- aqueous reaction of H3PO4 with B(OH)2-OSi(OH)3 (a model cluster for borosilicate glass) that breaks the B–O bond, 2 additional explicit water molecules, 1 M etchant, associative mechanism: ωB97M-V/C-PCM//B3LYP-D4 (remark: this method missed its lab check; the change with temperature is unreliable) log10 of the pseudo-first-order Eyring rate constant per bond in s⁻¹ at 80 °C and 1 mol/L etchant 3.1, log10 of the pseudo-first-order Eyring rate constant per bond in s⁻¹ at 160 °C and 1 mol/L etchant 3.0